crystal, system, method, remark, "segregation energy relative to the equivalent site in bulk NiAl (negative if bound), most stable site [eV]"
"chlorine incorporated on aluminum sites at the Σ9 symmetric tilt GB (plane (221), rotation axis [1-10]) in CsCl-type NiAl", 1.35 solute atoms per nm², DFT (PBEsol), not checked against measurements; a lower structure may exist, -1.50